DFT results

| Compound | Symmetry | Case | Method | Remark | Result |
|---|---|---|---|---|---|
| Y2Pd5Si2 | P4/mmm | V_Si^0, 36-atom cell | DFT-PBEsol | - | density of states within about 0.4 eV of the Fermi level 0.376 states/eV per atom |
| AlB2-type TaB2 | P6/mmm | Y_Ta, 4.17% Y | HISS | doubtful: the k-mesh, or the interpolation on it, may be too coarse | density of states within about 0.4 eV of the Fermi level 0.239 states/eV per atom |
| C15 NbCr2 | Fd-3m | Na substituting for Nb, 1 in 8 | DFT-r2SCAN | - | density of states within about 0.4 eV of the Fermi level 0.762 states/eV per atom |
| Mo2V2S7Te | P3m1 | - | HSE06+D3(BJ) | - | density of states within about 0.4 eV of the Fermi level 0.086 states/eV per atom; spin polarisation near the Fermi level 32.52 %; largest spin moment on one atom 1.162 μB |
| Mg3Sc9O2 | P-3m1 | Ca_Mg (site 2 of 2), 1 in 6 | DFT-r2SCAN | - | density of states within about 0.4 eV of the Fermi level 0.996 states/eV per atom |
| eta-Ti4Cu2O | - | Zn_Cu, 1 in 8 | DFT-r2SCAN | - | density of states within about 0.4 eV of the Fermi level 0.649 states/eV per atom; spin polarisation near the Fermi level -18.50 %; net spin moment of the cell 7.192 μB; largest spin moment on one atom 0.481 μB |
| Sc3Ir2Co | Cmmm | - | DFT-r2SCAN | - | density of states within about 0.4 eV of the Fermi level 0.273 states/eV per atom; spin polarisation near the Fermi level 18.37 %; largest spin moment on one atom 1.257 μB |
| NbS | P3m1 | - | GFN1-xTB (tight binding) | - | density of states within about 0.4 eV of the Fermi level 1.623 states/eV per atom |
| CaFeB | P4/nmm | B_i^0, 24-atom cell | DFT-HSE06 | - | density of states within about 0.4 eV of the Fermi level 0.341 states/eV per atom; spin polarisation near the Fermi level 10.49 %; net spin moment of the cell 14.17 μB; largest spin moment on one atom 2.297 μB |
| Y7Rh3 | P6_3mc | - | r²SCAN+D3(BJ)-ATM | - | density of states within about 0.4 eV of the Fermi level 1.010 states/eV per atom |
| TaCu4Zn5 | P4/mmm | - | DFT-PBEsol | - | density of states within about 0.4 eV of the Fermi level 0.300 states/eV per atom |
| Hf5S6Te4 | P3m1 | P_S (site 2 of 6), 1 in 18 | r²SCAN+D3(BJ) | doubtful: the average over energy may be far from the value at the Fermi level itself, and can even change the other way | density of states within about 0.4 eV of the Fermi level 0.214 states/eV per atom |
| Rh3Zn | I4/mmm | - | MS1 | - | density of states within about 0.4 eV of the Fermi level 0.750 states/eV per atom |
| Ta2Mo | I4/mmm | H_i^0, 27-atom cell | OFR2 | - | density of states within about 0.4 eV of the Fermi level 0.873 states/eV per atom |
| CoPd2Ni5 | R3m | Ag substituting for Ni (site 4 of 5), 20% Ag | AM05 | - | density of states within about 0.4 eV of the Fermi level 1.324 states/eV per atom; spin polarisation near the Fermi level -61.61 %; net spin moment of the cell 4.736 μB; largest spin moment on one atom 1.794 μB |
| layered perovskite Sr2RuO4 | I4/mmm | Cl substituting for O (next to 2 Ru), 12.5% Cl | DFT-r2SCAN | - | density of states within about 0.4 eV of the Fermi level 0.398 states/eV per atom |
| W2N3 | Cm | - | r²SCAN+SOC | doubtful: the average over energy may be far from the value at the Fermi level itself, and can even change the other way | density of states within about 0.4 eV of the Fermi level 0.086 states/eV per atom |
| Ti2Sn | P63/mmc | - | HSEsol | - | density of states within about 0.4 eV of the Fermi level 0.447 states/eV per atom |
| La2Pd4AgSi3 | P-4m2 | Cu_Pd (site 2 of 3), 1 in 16 | AM05 | - | density of states within about 0.4 eV of the Fermi level 0.564 states/eV per atom |
| Nb3TiC2Ge2 | P3m1 | Zr substituting for Ti, 1 in 4 | DFT-r2SCAN | - | density of states within about 0.4 eV of the Fermi level 0.441 states/eV per atom |
| Y4Sb3S | Cmmm | - | DFT-PBEsol | - | density of states within about 0.4 eV of the Fermi level 0.280 states/eV per atom |
| Ti2NiB2 | P4/mbm | - | HISS | - | density of states within about 0.4 eV of the Fermi level 0.272 states/eV per atom |
| ScZrN | P3m1 | P_N, 1 in 9 | rVV10 | - | density of states within about 0.4 eV of the Fermi level 0.783 states/eV per atom |
| Ta4Nb3 | R-3m | neutral Ta vacancy (next to 4 Nb and 4 Ta), 28-atom cell | DFT-r2SCAN | - | density of states within about 0.4 eV of the Fermi level 1.192 states/eV per atom |
| Y4ScAs5 | I4/m | Hf_Sc, 1 in 4 | DFT-r2SCAN | - | density of states within about 0.4 eV of the Fermi level 0.111 states/eV per atom |
| Zr8CO3 | C2/m | V_O^0 (site 1 of 2), 36-atom cell | DFT-HSE06 | - | density of states within about 0.4 eV of the Fermi level 0.428 states/eV per atom |
| Zr3IrRhAuZn3 | P3 | Li substituting for Zn, 1 in 9 | DFT-r2SCAN | - | density of states within about 0.4 eV of the Fermi level 0.586 states/eV per atom |
| spinel MgV2O4 | Fd-3m | Cr_Mg, 1 in 4 | DFT-HSE06 | not the ground state | density of states within about 0.4 eV of the Fermi level 0.011 states/eV per atom; net spin moment of the cell 20 μB; largest spin moment on one atom 3.161 μB |
| La3PdCu3 | Imm2 | - | vdW-DF3-opt2 | - | density of states within about 0.4 eV of the Fermi level 0.835 states/eV per atom |
| NbIr | Pmma | Ti_Nb (site 2 of 2), 1 in 12 | vdW-DF-cx | - | density of states within about 0.4 eV of the Fermi level 0.863 states/eV per atom |
| Au4Si | C222_1 | - | DFT-r2SCAN | - | density of states within about 0.4 eV of the Fermi level 0.138 states/eV per atom |
| Pd5AgSi | P4/mmm | Au substituting for Pd (12-fold site), 1 in 20 | AM05 | - | density of states within about 0.4 eV of the Fermi level 0.520 states/eV per atom |